Computed values

According to rev-vdW-DF2, the band of the rock of CH3 bonded to N (mixed with the antisymmetric N-C stretch of CH3 bonded to N; the 4th highest in wavenumber of 4 such; one mode per cell) at the reacting site before the step NMe2* → NMe* + CH3* (earlier: NMe2 is adsorbed alone) on pristine Mo(110) (1.1 nm² cell) (remark: such values missed their lab check in r2SCAN+rVV10) has a harmonic wavenumber of 994 1/cm.